First-principles data

compound & symmetry & case & theory & result \\
\hline
SrCaO2(10-17) slab & R-3m & terminated by half a layer of Sr over O & r²SCAN & outward relaxation of surface Sr atoms relative to the slab center 0.02 Å \\
Mn2TaAl(1 1 0) slab & Fm-3m & terminated by Mn2TaAl over Mn2TaAl & r²SCAN & outward relaxation of surface Mn atoms relative to the slab center 0.00 Å; outward relaxation of surface Ta atoms relative to the slab center -0.02 Å; outward relaxation of surface Al atoms relative to the slab center -0.06 Å \\